First-principles data

| compound | symmetry | case | method | remark | result |
|---|---|---|---|---|---|
| gas-phase reaction ZrI4 + NH3 → ZrI3(NH2) + HI | - | - | r2SCAN-D4//PBE0-D3(BJ) | not checked against measurements | reaction enthalpy at 298 K 68.4 kJ mol⁻¹ |
| formation of Al(N(CH$_3$)$_2$)2Br* and TiBr$_3$* from Al(N(CH$_3$)$_2$)2* and TiBr$_4$* on the Al termination of Al$_3$Ti(110) | - | - | harmonic transition-state theory on r2SCAN+rVV10//rev-vdW-DF2 | the same calculation in rev-vdW-DF2 missed its lab check on barriers; may include the slab's own magnetism; the program warned about an electronic state | common logarithm of the rate constant of the forward reaction in s⁻¹ per site, at 200 °C and unit coverages 7.4; common logarithm of the rate constant of the forward reaction in s⁻¹ per site, at 300 °C and unit coverages 8.3; common logarithm of the rate constant of the forward reaction in s⁻¹ per site, at 400 °C and unit coverages 8.9; log10 of the reverse rate coefficient in s⁻¹ per surface site at 300 °C, for unit coverages of the reacting species 7.0 |
| gas-phase reaction Si3H8 → Si2H6 + SiH2 | - | - | ωB97M(2)//PBE0-D3(BJ) | not checked against measurements | reaction enthalpy at 298 K 227.5 kJ mol⁻¹ |
| InGaZnO4 (R3m) with Ti on 11.1% of the Zn sites (1.4×10²¹ cm⁻³) | - | crystal with Ga and Zn in separate layers, periodic array of neutral dopants, at the undoped r2SCAN lattice, no spin-orbit coupling | HSE06 on r2SCAN geometries | this method missed its lab check | theoretical doping-induced band gap change between the host-like band edges 0.022 eV |
| first transition state in the aqueous cleavage of the Si-Cl bond of SiCl2(OH)-Cl by OH⁻ | - | 3 further explicit waters, etchant at 1 mol/L, associative path; at this point: Si-O forms | B3LYP-D4/C-PCM | - | length of the Si–Cl bond to the leaving group 2.120 angstrom; imag. freq. (abs. value) 132 cm^-1; incipient Si–O bond length 2.189 angstrom; angle θ between the incipient bond and the bond to the leaving group (LG) 81 ° |
| 3C-carborundum | - | Be$_{\mathrm{Si}}$ defect, charge state -1, 1 unpaired electron | HSE | its small supercell probably lowers the symmetry; from a small supercell, whose images affect the defect strongly | shortest Be–C distance around Be (×3) 1.82 angstrom; Be–C stretching force constant for the 3 nearest C neighbors 5.0 eV/Å²; separation between beryllium and its 4th closest neighboring carbon atom 2.28 angstrom; bond-stretching force constant k between Be and its 4th closest C atom -1.3 eV/Å² |
| H-terminated Ge(111) (one H per surface Ge atom) | - | etch step (*Ge)3GeH + H2O(g) + H2O(g) → (*Ge)3Ge(OH) + H2(g) + H2O(g) (H2O replacing H, with a second H2O as the proton's relay), 1.25 nm² surface cell | transition-state theory on HSE06-D3(BJ)//r2SCAN+rVV10 with a ωB97M-V cluster correction | r2SCAN+rVV10 missed its lab check on barriers | common logarithm of the rate coefficient in s⁻¹ for crossing the barrier from the adsorbed state at 25 °C -20.3; common logarithm of the rate coefficient in s⁻¹ for crossing the barrier from the adsorbed state at 250 °C -7.4; common logarithm of the rate coefficient in s⁻¹ for crossing the barrier from the adsorbed state at 600 °C -0.6 |
| δ-Ni$_5$Ga$_3$ | - | r2SCAN cell and atomic positions, with b > a > c | GGA-PBEsol | - | specific Sharvin conductance, (111) plane 0.586 ×10¹⁵ S/m² |
| CaF$_2$ (calcium difluoride) | #225 | fluorite lattice, pulled along [100], free to deform laterally and in shear | r²SCAN | past the first instability in r2SCAN | bond length d of the most stretched F–F pair at a tensile strain of 42.5% 3.872 angstrom; bond length d of the most stretched F–F pair at a tensile strain of 45% 3.940 angstrom; bond length d of the most stretched F–F pair at a tensile strain of 47.5% 4.008 angstrom; bond length d of the most stretched F–F pair at a tensile strain of 50% 4.076 angstrom; bond length d of the most stretched F–F pair at a tensile strain of 52.5% 4.144 angstrom; bond length d of the most stretched F–F pair at a tensile strain of 55% 4.212 angstrom |
| isolated Li⁰–N⁰ atom pair | - | lowest state found, positive when the dipole vector (− to +) points toward N | scalar-relativistic r2SCAN | - | dipole moment at R = 1.2 Å -4.03 D; dipole moment at R = 1.3 Å -4.33 D; dipole moment at R = 1.4 Å -4.66 D; dipole moment at R = 1.5 Å -5.02 D |
| polar orthorhombic (Pca21) HfO2 | - | (011) film at -1% biaxial strain, uniform polarization reversal through the tetragonal structure | r²SCAN | not checked against measurements | energy barrier for polarization reversal 84.3 meV per formula unit; P$_s$ = ΔP/2 along the c axis 54.5 μC/cm2 |
| β-Ga$_2$O$_3$ film (C2/m phase, (010) orientation, free-standing, 10 cation layers) | - | planes indexed using lattice constants 12.2, 3.0, 5.8 Å, after adsorption of 7 H$_2$O on each face of the 69 Å² cell | r2SCAN+rVV10 | not checked against measurements | mean bond length of surface oxygen with 3 cation neighbours 1.90 angstrom; Bader partial charge averaged over surface oxygen atoms bridging 3 cations -1.30 e; ⟨d$_M$–OH⟩ for 1-coordinate surface OH 1.90 angstrom; average q$_{Bader}$ of surface OH bound to 1 cation -0.68 e; average M–OH bond length for surface OH coordinated to 2 cations 1.93 angstrom; mean net Bader charge of OH bridging 2 cations at the surface -0.66 e |
| gas-phase reaction ZnEt2(OMe2) → ZnEt2 + Me2O | - | - | CCSD(T)//PBE0-D3(BJ) | not checked against measurements; a ligand is only loosely held | ΔH$_{diss}$(298 K) of the bond 32.1 kJ mol⁻¹ |
| β-Si3N4(0001) with 6.0 F and 6.0 NH per nm² | - | Al atom (in C2H6Al; bonded to 2 C, and to F of the surface) of reacted AlMe3 (split into C2H6AlF (with F from the slab, with no bond to the surface) and CH3 (on Si)), θ = 0.67 nm⁻² | HSE06 ΔSCF on r2SCAN+rVV10 geometries | not checked against measurements; other products may be lower | Al 2p3/2 BE shift from Al bound to 3 C in gas-phase TMA 0.48 eV |
| dissociative ionization of gas-phase FeI$_2$(CO)$_2$ by electron impact to give FeI(CO)$_2$⁺ + I + 2e⁻ | - | - | B2GP-PLYP-D3(BJ)//ωB97X-D3(BJ) | not checked against measurements; a ground state's spin is unsure | thermodynamic energy threshold E$_{thr}$ at 0 K 9.82 eV |
| InGaZnO$_4$ (amorphous, quench rate = 270 K/ps) | - | Ga atom (bonded to 5 O; to 4 O without the defect; 3.26 Å from the defect) at an O vacancy holding one H (charge +1; as H on metal; the missing O was bonded to 2 In, 1 Ga and 1 Zn; nearest metals In at 2.0 Å, Zn at 2.2 Å, In at 2.8 Å, Ga at 3.3 Å and Ga at 3.5 Å) | LAK on r2SCAN geometries | such values missed their lab check; a learned potential made the glass; includes a lasting rearrangement of the glass | ⁷¹Ga C_Q -5.4 MHz |
| InP (F-43m) with Si on 3.12% of the In sites (6.1×10²⁰ cm⁻³) | - | periodic array of neutral dopants, at the undoped r2SCAN+rVV10 lattice, no spin-orbit coupling | HSE06 on r2SCAN geometries | this method missed its lab check; the sampled k-points may miss some valleys | electron conductivity effective mass 0.283 m0; unscreened Drude plasma energy 1.73 eV |
| 1,3-dimethylimidazol-2-ylidene adsorbed on Si(100)-(2×1), with one H on each dimer atom | - | molecularly adsorbed at 0.85 per nm² | ωB97M-V//r2SCAN+rVV10 | not checked against measurements | adsorbate binding energy E$_b$ (more negative = stronger binding) -0.53 eV |
| OH-terminated amorphous SiO$_2$ (4.1 OH nm⁻²) | - | etch step (*O)2SiF2 + CH3F(g) → (*O)SiF3 + *OCH3 (CH3F breaking the Si-O back bond; once the site has reacted with 1 HF), at the Si atom initially bonded to two F (1.57, 1.58 Å) and two O (1.60, 1.61 Å), 1.61 Å bond cleaved, 1.45 nm² surface cell | r2SCAN+rVV10 | one patch of a glass that a learned potential made; one site of one small amorphous model; the surface is metastable, as it has a lower form | dipole change Δμ per cell along the outward surface normal (adsorbed-product state minus starting surface) 0.05 e Å |
| Cu2O | Pn-3m | vacancy of O, charge 0, atom: Cu with 1 O at 1.94 Å and 3 Cu at 2.43 to 2.44 Å, 1.5 Å from the defect | HSE06 ΔSCF on r2SCAN geometries | such values missed their lab check, which had only other elements | E$_B$(Cu 2p) − E$_B$(Cu 2p, perfect crystal) -0.06 eV |
| elementary step AlH(CH$_3$)$_2$Cl* + ScCl$_2$* → AlH(CH$_3$)Cl* + Sc(CH$_3$)Cl$_2$* on Al/Sc-terminated Al$_3$Sc(111) | - | - | RPBE//rev-vdW-DF2 | this method puts whole depositions too far uphill | reaction energy at infinite separation of the adsorbed species 0.03 eV |
| clean Ru(0001) surface | - | W atom (in Cl3W; bonded to 3 Cl, and to 4 Ru of the surface) of the adsorbed product of the step WCl4* → WCl3* + Cl* (earlier: WCl5 dissociates at its bond to Cl), θ = 0.99 nm⁻² | PBEsol ΔSCF on r2SCAN+rVV10 geometries | not checked against measurements; the product may have lower forms; less sure for a transition metal in a compound | XPS chemical shift of W 4f7/2 vs. W bonded to 6 F in WF$_6$(g) (adsorbate-free surface work function added) -8.06 eV |
| BN (boron nitride) | #216 | C$_{\mathrm{i}}$ defect, q = +1, S = 1/2, no scattering by free electrons or holes | HSE06 (partly with r2SCAN force constants) + T-matrix and Boltzmann transport | the same calculation in r2SCAN missed its lab check on dopants that give free carriers; the defect's scattering is probably a little low; leaves out scattering by the defect's spin or reorientation; from a small supercell, whose images affect the defect strongly | defect concentration for a 10% reduction in lattice thermal conductivity at 300 K 4.6e+18 cm⁻³; defect concentration for a 50% reduction in lattice thermal conductivity at 300 K 7.5e+19 cm⁻³ |
| O vacancy holding two H in amorphous In-Ga-Zn oxide (In:Ga:Zn = 2:1:3) | - | per-site values, averaged | HSE06 (relaxed in HSE06) | a learned potential made the glass; not checked against measurements | minimum single-hop migration barrier of H among metal sites, q = 0 0.65 eV |
| gas-phase reaction e + C$_2$F$_3$Cl → CF$_2$⁺ + CFCl + 2e | - | parent molecule: chlorotrifluoroethylene | CCSD(T)//ωB97X-D3(BJ) | - | thermodynamic energy threshold E$_{thr}$ at 0 K 14.85 eV |
| graphene-supported single Mg adatom | - | - | rev-vdW-DF2 | the same calculation in r2SCAN+rVV10 missed its lab check on metal adatoms | adatom binding energy relative to the free atom (negative = bound) -0.154 eV |
| the aqueous cleavage of the Zr-O bond of Zr(OH)2F-OZr(OH)3 (a cluster model of ZrO2) by H2O2 (keeping its O-O bond) | - | 3 further explicit waters, etchant at 1 mol/L, a path on which the metal first binds the new group | ωB97M-V/SMD//B3LYP-D4 | this method missed its lab check; includes the metal's uptake of water; the metal may hold too few waters; forms with a further bridge, which can be much lower, were left out | ΔG(separated reactants → reactant complex) at 25 °C -49.0 kJ mol⁻¹; ΔG for forming the first intermediate, with the bond unbroken and a new non-water ligand on the metal, from the separate reactants at 25 °C -59.1 kJ mol⁻¹; Gibbs free energy of the second transition state (H transfer) relative to the separated reactants at 25 °C -55.6 kJ mol⁻¹; Gibbs free energy of the second intermediate (bond intact, new non-water ligand on the metal) relative to the separated reactants at 25 °C -94.4 kJ mol⁻¹; ΔG(separated reactants → Zr-O cleavage TS3) at 25 °C -6.1 kJ mol⁻¹; free energy of the product complex with respect to the isolated reactants at 25 °C -56.6 kJ mol⁻¹ |
| Ti(CH3NCH2)(N(CH3)2)2Cp adsorbed on Si-terminated C49-TiSi2(021) (axes a < c < b) | - | - | rev-vdW-DF2 | - | longest C-C bond length in the adsorbate 1.43 angstrom |
| tetragonal P42/nmc HfO$_2$ with Dy substituting 12.5% of the cation sites and charge-compensating vacancies on 3.12% of the O sites | - | zero stress, one Hf$_{28}$Dy$_4$O$_{62}$ special quasirandom structure (SQS) | r2SCAN+rVV10 | the tetragonal cell is distorted, and is tetragonal only on average | ECN(Dy) 7.8; mean bond length around Dy 2.343 angstrom; ECN(Hf) 6.7; mean bond length around Hf 2.135 angstrom; ECN(O) 3.4; mean bond length around O 2.154 angstrom |
| gaseous Zr(OiPr)3 | - | name: triisopropoxozirconium | binary-encounter-Bethe (BEB) theory on Hartree-Fock orbitals with an ωB97M-V threshold | not checked against measurements; Hartree-Fock's electronic state may differ from DFT's | electron-impact TICS at 50 eV 29.9 Å²; electron-impact TICS at 70 eV 32.2 Å²; electron-impact TICS at 100 eV 31.9 Å²; electron-impact TICS at 200 eV 25.8 Å²; electron-impact TICS at 500 eV 15.4 Å²; electron-impact TICS at 1000 eV 9.39 Å² |
| gaseous HfF3(NH2)⁻ | - | doublet, anion of: amidotrifluorohafnium | ωB97X-D3(BJ) | - | smallest hafnium–fluorine internuclear separation (central atom to ligand) 1.979 angstrom; longest Hf–F distance from the central atom to a ligand 1.989 angstrom; r(Hf-N) 2.088 angstrom; θ$_{min}$(F–Hf–F) 93 °; largest angle subtended at Hf by two F atoms 173 °; min ∠F-Hf-N 89 ° |
| the reaction CH3N(CH2)CHCHN(CH2)CH2* → CH3N(CH)CHCHN(CH2)CH2* + H* on Ni-terminated δ-Ni2Si(100) (axes b < a < c) | - | - | RPBE//rev-vdW-DF2 | not checked against measurements | reaction energy at infinite separation of the adsorbed species 0.41 eV |